Calculations on monoclinic Mg₆SeSTe₄ in Cm with B1WC (remark: doubtful: it includes the strain energy of another functional's geometry) yield a mixing energy relative to Mg₃STe₂ and Mg₃SeTe₂ in the Imm2 structure of 0.397 meV per atom.